Simulation summary

When a Rh substitutional ($\mathrm{Rh_{Ge}}$) in germanium (at the measured lattice, charge +1, atom: Ge with 1 Rh at 2.37 Å and 3 Ge at 2.48 Å, 2.4 Å from the defect) is calculated with r2SCAN, the Bader charge of Ge (ground state) is 0.14 e and the change in the Bader charge of Ge (from the perfect crystal) is 0.14 e.

When F loss from NiF(OH)⁺ to give Ni(OH)⁺ in the gas phase is calculated with ωB97M-V//ωB97X-D3(BJ) (remark: not checked against measurements), the dissociation energy at 0 K is 2.37 eV.